W2C (P-31m), H bound to the C vacancy, most favorable of the nonequivalent C sites, H in 6-fold W coordination, counting the cost of creating the vacancy, chemical potentials of H from gaseous H2 and of C from its elemental phase | PBEsol on rescaled r2SCAN geometries (remark: not checked against measurements) | solution energy E_sol excluding zero-point energy 0.04 eV | solution energy including r2SCAN zero-point energy 0.06 eV
CoSi2 (Fm-3m), silver interstitial | optB86b-vdW on r2SCAN geometries (remark: not checked against measurements; it pushes an atom of Co off its site) | impurity formation energy of Ag with μ_Ag = E_bulk(Ag) 2.32 eV
TiAlN2 (I41/amd), O bound to the N vacancy, O next to 3 Al and 3 Ti, including the vacancy's formation, O taken from H2O with release of H2, removed N referred to the pure element | r2SCAN+rVV10 on rescaled r2SCAN geometries (remark: not checked against measurements) | solution energy E_sol excluding zero-point energy 0.79 eV | solution energy including r2SCAN zero-point energy 0.56 eV
organosilicate glass (SiCOH) with CH2 as a quarter of its bridges (modelled as Si32C16O48H32), one CH4 molecule, at one cell's lowest site, centred 3.17 Å from the nearest atom of the undisturbed glass, closest contact H to H 2.69 Å | r2SCAN+rVV10 (remark: not checked against measurements; the glass is a bond-switching model) | insertion energy (from the gas phase, negative when bound) -0.31 eV | ZPE correction to the solution energy 0.03 eV
TiAl3 (I4/mmm), substitutional indium impurity at the aluminum site, energetically preferred inequivalent site, rich-limit μ set by the bulk elements or by vacancies forming spontaneously, secondary compounds excluded | optB86b-vdW on r2SCAN geometries (remark: not checked against measurements) | solution energy of In under Ti-rich conditions, relative to bulk In 0.22 eV | solution energy of In under Al-rich conditions, relative to bulk In 0.76 eV
extra tin atom in fluorosilicate glass (SiOF) with F content of 7%, for q = 0, averaged over cells with only the lowest-energy site of each counted | r2SCAN+rVV10 on r2SCAN geometries (remark: not checked against measurements; the glass is a bond-switching model) | solution energy with bulk tin as the reference state 2.54 eV | insertion energy relative to an isolated Sn atom -0.84 eV
one extra Ga atom in phosphosilicate glass whose P:Si atomic ratio is 1:8, charge q = +3, EF − E_VBM = Eg/2, mean of the per-cell minimum-energy sites | r2SCAN+rVV10 on r2SCAN geometries (remark: not checked against measurements; the glass is a bond-switching model) | solution energy with bulk gallium as the reference state 5.03 eV | insertion energy relative to an isolated Ga atom 2.00 eV
Ti2N (P42/mnm), substitutional tantalum impurity at the titanium site | optB86b-vdW on r2SCAN geometries (remark: not checked against measurements) | E_sol(Ta), μ_Ta = E_bulk(Ta), μ_Ti = E_bulk(Ti) 0.67 eV